First-principles data

With vdW-DF3-opt2, we obtain for HfTe₅ [Cmcm] a density of 6.84 g/cc, a decomposition energy (negative if stable) of -1 meV per atom and an electronic DOS g(E_F) of 0.08 per eV per atom. Measurements on HfTe5 (Cmcm) find a density of 6.806 g/cm³ (298 K, pycnometry).
With r²SCAN, we obtain for TbPt3Zn2 [P63/mmc] a density of 14.30 g/cc, a decomposition energy (negative if stable) of 18 meV per atom and an electronic DOS g(E_F) of 0.38 per eV per atom.
With r²SCAN, we obtain for CaMgPd [Pnma] a density of 4.23 g/cc, a decomposition energy (negative if stable) of -22 meV per atom, an energy of cohesion of 3.23 eV atom⁻¹ and an electronic DOS g(E_F) of 0.40 per eV per atom.
Calculations on Bi₂O₅ [C2/c] with r²SCAN yield a density of 8.77 g/cc, a decomposition energy (negative if stable) of 213 meV per atom and an energy of cohesion of 3.42 eV atom⁻¹.
Calculations on L21 GeMnPd₂ with r²SCAN yield a density of 9.55 g/cc, a decomposition energy (negative if stable) of 63 meV per atom, an energy of cohesion of 4.25 eV atom⁻¹ and an electronic DOS g(E_F) of 0.41 per eV per atom.
With r²SCAN, we obtain for Al₂CNV₄ [P-3m1] a density of 5.02 g/cc, a decomposition energy (negative if stable) of 24 meV per atom and an electronic DOS g(E_F) of 0.56 per eV per atom.
With r²SCAN, we obtain for MgRh8Sn2 [Immm] a density of 10.42 g/cc, a decomposition energy (negative if stable) of 167 meV per atom, an energy of cohesion of 4.89 eV atom⁻¹ and an electronic DOS g(E_F) of 0.98 per eV per atom.
With r2SCAN+rVV10, we obtain for TeZn [P6₄22] a density of 6.29 g/cc, a decomposition energy (negative if stable) of 141 meV per atom and an energy of cohesion of 2.49 eV atom⁻¹. Measurements on TeZn (F-43m) find a cohesive energy of 2.28 eV per atom (heats of formation). Measurements on TeZn (sphalerite type, F-43m) find a density of 5.641 g/cm³ (298 K, X-ray diffraction).
Calculations on NbNi₁₂Sb₃ [Pmm2] with r²SCAN yield a density of 9.73 g/cc, a decomposition energy (negative if stable) of 42 meV per atom, an energy of cohesion of 4.49 eV atom⁻¹ and an electronic DOS g(E_F) of 0.68 per eV per atom.
With r²SCAN, we obtain for In₆O₁₂Re [R-3] a density of 7.57 g/cc, a decomposition energy (negative if stable) of 43 meV per atom and an energy of cohesion of 4.74 eV atom⁻¹.
With r²SCAN, we obtain for Na2CdSiO4 [I-42m] a density of 3.84 g/cc and a decomposition energy (negative if stable) of 48 meV per atom.
Calculations on H₈Mg₃Rb₂ [R-3m] with r²SCAN yield a density of 2.05 g/cc, a decomposition energy (negative if stable) of 51 meV per atom and an energy of cohesion of 2.22 eV atom⁻¹.
With r²SCAN, we obtain for In₄Mn [Im-3m] a density of 7.05 g/cc, an energy of cohesion of 2.61 eV atom⁻¹ and an electronic DOS g(E_F) of 0.38 per eV per atom.
With r2SCAN+rVV10, we obtain for AsBeGeP [Cc] a density of 4.22 g/cc, a decomposition energy (negative if stable) of 3 meV per atom and an energy of cohesion of 3.93 eV atom⁻¹.
With r2SCAN+rVV10, we obtain for B₂BeC₂ [Pmmn] a density of 2.34 g/cc, a decomposition energy (negative if stable) of 12 meV per atom and an energy of cohesion of 6.53 eV atom⁻¹.
With r²SCAN, we obtain for AlAsGaP [R3m] a density of 3.89 g/cc, a decomposition energy (negative if stable) of 15 meV per atom and an energy of cohesion of 3.76 eV atom⁻¹.
With r²SCAN, we obtain for Ag₂LaSi₂ [I4/mmm] a density of 6.90 g/cc, a decomposition energy (negative if stable) of -26 meV per atom, an energy of cohesion of 4.29 eV atom⁻¹ and an electronic DOS g(E_F) of 0.25 per eV per atom.
With r²SCAN, we obtain for CaYAlO4 [Aem2] a density of 4.65 g/cc and an energy of cohesion of 6.53 eV atom⁻¹.
With r²SCAN, we obtain for CoNiTi₂ [Fm-3m] a density of 6.61 g/cc, a decomposition energy (negative if stable) of 50 meV per atom, an energy of cohesion of 5.02 eV atom⁻¹ and an electronic DOS g(E_F) of 0.79 per eV per atom.
With r²SCAN, we obtain for TmCrB4 [Pbam] a density of 7.65 g/cc, a decomposition energy (negative if stable) of -132 meV per atom and an electronic DOS g(E_F) of 0.04 per eV per atom.
Calculations on Ba2V2O7 [P-1] with r2SCAN+U yield a density of 4.50 g/cc and a decomposition energy (negative if stable) of -19 meV per atom.
With PBEsol, we obtain for AuGa [Pnma] a density of 12.74 g/cc, a decomposition energy (negative if stable) of -31 meV per atom and an electronic DOS g(E_F) of 0.25 per eV per atom.
With r²SCAN, we obtain for B₂Fe₅ [C2/c] a density of 7.31 g/cc, a decomposition energy (negative if stable) of 63 meV per atom, an energy of cohesion of 5.25 eV atom⁻¹ and an electronic DOS g(E_F) of 0.46 per eV per atom.
Calculations on F₄Li₂OV [Cmcm] with r2SCAN+U yield a density of 2.92 g/cc and a decomposition energy (negative if stable) of 27 meV per atom.
With r²SCAN, we obtain for Cu₄MgY [F-43m] a density of 6.62 g/cc, a decomposition energy (negative if stable) of -33 meV per atom, an energy of cohesion of 3.79 eV atom⁻¹ and an electronic DOS g(E_F) of 0.39 per eV per atom.
With r²SCAN, we obtain for CuGdO₂ [R-3m] a density of 6.56 g/cc, a decomposition energy (negative if stable) of 22 meV per atom and an energy of cohesion of 5.90 eV atom⁻¹.
With r²SCAN, we obtain for CoPZr₂ [P2₁/m] a density of 6.77 g/cc, a decomposition energy (negative if stable) of 13 meV per atom, an energy of cohesion of 5.82 eV atom⁻¹ and an electronic DOS g(E_F) of 0.66 per eV per atom.
Calculations on Ni₆Pt₅ [P1] with r²SCAN yield a density of 15.39 g/cc, a decomposition energy (negative if stable) of 31 meV per atom, an energy of cohesion of 5.21 eV atom⁻¹ and an electronic DOS g(E_F) of 0.73 per eV per atom.
Calculations on Li3FeSiO5 [Pna21] with r2SCAN+U yield a density of 2.99 g/cc and a decomposition energy (negative if stable) of 4 meV per atom.
Calculations on Ba₄Nb₃O₁₀ [I4/mmm] with r²SCAN yield a density of 6.54 g/cc, a decomposition energy (negative if stable) of 0 meV per atom, an energy of cohesion of 6.37 eV atom⁻¹ and an electronic DOS g(E_F) of 0.26 per eV per atom.
Calculations on O₆Pt₂Sr [P-31m] with r²SCAN yield a density of 7.49 g/cc, a decomposition energy (negative if stable) of 52 meV per atom, an energy of cohesion of 4.51 eV atom⁻¹ and an electronic DOS g(E_F) of 0.13 per eV per atom.
Calculations on Ag2BeSnTe4 [I-4] with r²SCAN yield a density of 5.84 g/cc, a decomposition energy (negative if stable) of -4 meV per atom and an energy of cohesion of 2.98 eV atom⁻¹.